Simulation summary

We ran PBE on MoReS4 (space group P-6m2) (remark: doubtful: it includes the strain energy of another functional's geometry) and found that its formation energy per atom is -0.62 eV atom⁻¹.
When ScGaN2 (space group R-3m) is calculated with optB88-vdW, the formation energy per atom is -1.18 eV atom⁻¹.
We ran PET-OMat-S (machine-learned potential) on Ni2InSb (space group Pmma) and found that its formation energy per atom is -0.19 eV atom⁻¹.
We ran LDA on BaO (space group P63/mmc) and found that its formation energy per atom is -2.78 eV atom⁻¹. In the lab, BaO (NaCl type, Fm-3m) shows a formation enthalpy of -553.5 kJ/mol (298 K).
We ran PBEsol on ScBAs2 (space group Amm2) and found that its formation energy per atom is -0.22 eV atom⁻¹.
We ran MACE-MPA-0 (machine-learned potential) on LiCa2BiO4 (space group P4/mmm) and found that its formation energy per atom is -1.92 eV atom⁻¹.
When Hf5Ti3N8 (space group C2/m) is calculated with MS2 (remark: doubtful: it includes the strain energy of another functional's geometry), the formation energy per atom is -1.83 eV atom⁻¹.
When In2PAs (space group C2) is calculated with PBE+rVV10L (remark: doubtful: it includes the strain energy of another functional's geometry), the formation energy per atom is -0.19 eV atom⁻¹.